Calculations on tetragonal Y2ZrAs3 (I4/mmm, No. 139) with r²SCAN yield a bulk modulus K of 95 GPa.
Calculations on tetragonal CaFeSi4O10 (P4/ncc, No. 130) with r²SCAN+U yield a zz component of the Ca electric-field-gradient tensor in its principal axis system of 0.72 ×10²¹ V/m², an EFG asymmetry parameter η at the Ca site of 0.00, a Ca quadrupolar coupling constant CQ (absolute value) of 0.714 MHz, a highest zero-field quadrupole resonance frequency of the Ca nuclei of 0.153 MHz, a zz component of the Fe electric-field-gradient tensor in its principal axis system of 0.27 ×10²¹ V/m² and an EFG asymmetry parameter η at the Fe site of 0.00.
With r²SCAN, we obtain for cubic Sc6Ru7Ga16 (Fm-3m, No. 225) a ⟨V_Bader⟩(Sc) of 11.9 Å3, a ⟨V_Bader⟩(Ru) of 20.1 Å3 and a ⟨V_Bader⟩(Ga) of 16.0 Å3.
Calculations on tetragonal Cs6Au4H (P4/mnc, No. 128) with r²SCAN yield a number of electrons in occupied 5p states per Cs atom of 6.0, a DOS-weighted average of E − EF over occupied Cs 5p states of -10.71 eV, a number of electrons in occupied 5d states per Au atom of 9.9, a DOS-weighted average of E − EF over occupied Au 5d states of -4.13 eV, a number of electrons in occupied 1s states per H atom of 1.6 and a DOS-weighted average of E − EF over occupied H 1s states of -2.93 eV.
Calculations on monoclinic Cs3SmF6 (C2/m, No. 12) with r²SCAN yield a heat of formation of -3.52 eV per atom.
With r²SCAN, we obtain for tetragonal V4Cr5Al (P4/mmm, No. 123) an unscreened free-electron (Drude) plasma energy of 4.49 eV, a minimum unscreened plasma energy over polarizations of 2.20 eV, a ħω of the lowest plasmon of 16.84 eV, a solar absorptivity of the opaque material of 46 %, a daylight transmittance of a 10 nm film of 17 % and a spectral extent of optical hyperbolicity of 0.00 eV.
Calculations on orthorhombic EuIBr (Pnma, No. 62) with r²SCAN+rVV10 shifted to the HSE06 gap yield a refractive index at 589 nm for light polarized along a of 2.07, a RI at 589 nm (along b) of 2.09 and a refractive index at 589 nm for light polarized along c of 2.07.
With r²SCAN+U+rVV10, we obtain for monoclinic Tl2Mn2Cl7 (C2/m, No. 12) a splitting between the top valence band and the next same-spin band of 0.58 eV.